Computed values

r²SCAN+rVV10 gives the reaction GaMe3 → GaMe2* + Me* (dissociative adsorption) on bare TiN film surface, (100) orientation (lateral cell area of 1.16 nm²) (remark: its electronic state is in doubt; the saddle may be that of another motion) a Bader charge of the reacting Ga atom at the transition state of 1.24 e and a Bader charge of the reacting C atom at the transition state of -0.40 e.

r²SCAN+rVV10 gives the reaction AsH3(g) → AsH2* + H* (dissociative adsorption; AsH2 goes to the Ga atom and H to the N atom) at two top atoms that face each other across a trough (bare Ga and bare N) on clean GaN(10-10) (1.32 nm² cell) a Bader charge of the reacting Ga atom at the transition state of 1.53 e, a Bader charge of the reacting N atom at the transition state of -1.57 e, a Bader charge of the reacting As atom at the transition state of 0.51 e and a Bader charge of the reacting H atom at the transition state of 0.03 e.